Simulation summary

[r²SCAN+rVV10] AgPF6 [Fm-3m]: density = 3.18 g/cm³, energy above competing phases = 60 meV/atom, cohesive energy = 3.90 eV/atom
[DFT (r2SCAN)] TiTa2Se4 [C2/m]: density = 8.63 g/cm³, energy above competing phases = 34 meV/atom, cohesive energy = 5.41 eV/atom, states at Fermi level = 0.48 per eV per atom